Simulation summary

At the r2SCAN+rVV10 level, a shorted capacitor of wurtzite Al0.67Sc0.33N (0001) between Ir(111) electrodes (8 cation planes thick, ordered alloy with zigzag chains of the rarer cation, fcc Ir strained to fit the film, abrupt single-domain model, polarized from bottom to top, with one N moved from the film's outermost layer into the electrode at the bottom interface, one per 55 Å², neutral cell) (remark: not checked against measurements) shows an energy change on moving that nitrogen atom into the electrode of 2.77 eV, an excess Bader electron count due to the defect, summed over the bottom electrode's own atoms of 0.73, a defect-induced Bader electron gain of the top electrode's own atoms of 0.01, a QTAIM charge of the moved N of -0.84 e and an insertion depth of the moved N relative to the first metal plane of the electrode of 1.61 Å.